compound & symmetry & case & theory & average volume per atom [Å3/atom] \\
\hline
TiNi$_{4}$Al$_{5}$ & P4/mmm & +2% biaxial strain parallel to (001) & DFT-r2SCAN & 12.8 \\
Co$_{2}$CrGaO$_{6}$ & R3 & +1.6% biaxial strain parallel to (0001) & DFT-PBEsol & 9.1 \\